Calculations on the (1 1 0) surface plane of iridium nickel silicide (IrNiSi2) (Pmm2) (4.5 Å film) with GGA-PBE yield a workfunction of 5.00 eV.

Calculations on the B20 CoSi (0 0 1) surface (13.2 Å film) with GGA-PBEsol yield a workfunction of 4.63 eV. In experiments on CoSi (P213), the work function is 4.87 eV (polycrystal).

With r²SCAN, we obtain for a neutral Sn-on-Mg antisite in a sheet of SnMgTiTe4 (28-atom cell) (remark: doubtful) a workfunction of 5.07 eV.

Calculations on the (1 0 1) surface plane of nickel boride (Ni2B) (I4/mcm) (6.5 Å film) with LDA yield a workfunction of 4.88 eV.

With revPBE, we obtain for the (1 1 1) surface plane of Au-Sn compound AuSn2 (Fm-3m) (15.3 Å film) a workfunction of 4.02 eV.

Calculations on the (1 0 1) surface plane of Ru-Cu-Al compound RuCuAl4 (P4/mmm) (10.0 Å film) with GGA-PBEsol yield a workfunction of 4.32 eV.

With GGA-PBEsol, we obtain for the orthorhombic RhGe (1 0 0) surface (5.7 Å film) a workfunction of 4.80 eV.

With GGA-PBEsol, we obtain for the (1 0 0) surface plane of tantalum vanadium nitride (TaVN2) (Imm2) (7.2 Å film) a workfunction of 3.98 eV.

With GGA-PBEsol, we obtain for neutral bismuth on the tellurium site (Bi(Te)) (site 5 of 6) in a sheet of ScBiSb2Te6 (20-atom cell) (remark: doubtful) a workfunction of 5.42 eV.

With revPBE, we obtain for the (1 0 0) surface plane of Ru-Ir compound RuIr (C2/m) (17.5 Å film) a workfunction of 5.23 eV.

With r²SCAN, we obtain for the Nb4CN2 (1 0 0) surface (I4/mmm) (8.9 Å film) a workfunction of 3.29 eV.

Calculations on the (0 1 0) surface plane of tantalum niobium carbide (TaNbC2) (R-3m) (9.4 Å film) with GGA-PBE yield a workfunction of 3.98 eV.

Calculations on the bcc Fe (1 1 1) surface (Im-3m) (12.1 Å film) with GGA-PBEsol yield a workfunction of 4.07 eV. As measured, it has a work function of 4.81 eV (bcc, single crystal, (111) face, photoemission).

Calculations on the Cu2Sb-type MnAlGe (0 0 1) surface (17.5 Å film) with GGA-PBEsol yield a workfunction of 4.65 eV.

Calculations on neutral sulfur on the tantalum site (S(Ta)) in a sheet of tantalum sulfide (TaS2) (36-atom cell) with GGA-PBEsol yield a workfunction of 5.89 eV.

With r²SCAN+D3(BJ), we obtain for the cubic SrSi2 (0 0 1) surface (8.2 Å film) a workfunction of 3.61 eV.

Calculations on the (110) surface of NiCu5 (P4/mmm) (7.1 Å film) with rSCAN yield a workfunction of 4.75 eV.

Calculations on the (0 1 0) surface plane of yttrium aluminum tin silicide (Y2AlSnSi2) (C2/m) (8.3 Å film) with revPBE yield a workfunction of 3.33 eV.

Calculations on the (1 0 0) surface plane of niobium arsenide (NbAs2) (C2/m) (4.1 Å film) with AM05 yield a workfunction of 4.93 eV.

With PBEsol+D3(BJ), we obtain for the Au (1 1 1) surface (21.2 Å film) a workfunction of 5.31 eV. In experiments on the (111) surface of Au (Fm-3m), the work function is 5.31 eV (fcc, (111) face).

Calculations on the (100) surface of rutile VO2 (P42/mnm) (11.3 Å film) with r²SCAN yield a workfunction of 5.65 eV. In experiments on VO2 (P21/c), the work function is 4.81 eV.

With GGA-PBE, we obtain for the (0 1 0) surface plane of tantalum niobium nitride (TaNbN2) (Pmc2_1) (5.7 Å film) a workfunction of 4.45 eV.

Calculations on the (0001) surface of hcp Ir (P63/mmc) (6.7 Å film) with GGA-PBE yield a workfunction of 5.67 eV. In the lab, Ir (Fm-3m) shows a work function of 5.46 eV.

With GGA-PBEsol, we obtain for the (10-10) surface of Mo3InSe3 (P63/m) (15.2 Å film) (remark: doubtful) a workfunction of 3.93 eV.